First-principles data

| Compound | System | Method | Remark | Segregation energy from a substitutional site in bulk Cu (negative if bound) [eV] |
|---|---|---|---|---|
| Re solute at the Σ5(310)[001] STGB in fcc Cu | solute on the Cu site 2.7 Å away from the interface plane, boundary area of 0.81 nm² per solute atom | r2SCAN | this method missed its lab check | -0.12 |